compound, space group, method, calculated band gap E_g [eV]
ordered Cd0.5Hg0.5Te, P3m1, HSE06+D4, 0.66